Compound	Space group	Method	Result
tetragonal AlGaCu2Pd2Ti2	No. 115	DFT-r2SCAN	bulk resistivity times mean free path along the axis where the product is largest 18.0 ×10⁻¹⁶ Ω m²
monoclinic ZnIO4H	No. 9	r2SCAN+rVV10	zz component of the Zn electric-field-gradient tensor in its principal axis system -4.51 ×10²¹ V/m²; EFG asymmetry parameter η at the Zn site 0.94; magnitude of CQ(Zn) 13.3 MHz; highest Zn NQR frequency 3.56 MHz; zz component of the H electric-field-gradient tensor in its principal axis system 4.04 ×10²¹ V/m²; EFG asymmetry parameter η at the H site 0.03
trigonal AuPd2Te3	No. 164	DFT-r2SCAN	Pd 4d PDOS at EF (states/eV/Pd atom) 0.16; Au 5d PDOS at EF (states/eV/Au atom) 0.18; Te 5s PDOS at EF (states/eV/Te atom) 0.017; Te 5p PDOS at EF (states/eV/Te atom) 0.47
monoclinic Sc2SrF8	No. 12	DFT-r2SCAN	shear elastic modulus 31.8 GPa; Young's modulus E 87.0 GPa; transverse contraction ratio 0.37; mass density 4.31 g/cm³; bulk modulus −V(∂P/∂V) 109 GPa; universal anisotropic index 14